Computed values

With r²SCAN, we obtain for a •In≡P2O dangling bond with an added H, near the Al2O3/InP(001) interface with In termination (0.3 Å into the InP from interface 2, the lower cation-terminated (001) face of InP against Al2O3) (remark: one site in one model; the defect moves or rebonds away from this site; a lower structure may be missing; not checked against measurements) a binding energy (positive if bound) relative to interstitial H 9.1 Å into the InP, Fermi level at mid-gap of InP of 0.53 eV and a H trapping energy relative to the H interstitial 9.1 Å into InP (positive = bound), E_F = E_C of InP of 1.50 eV.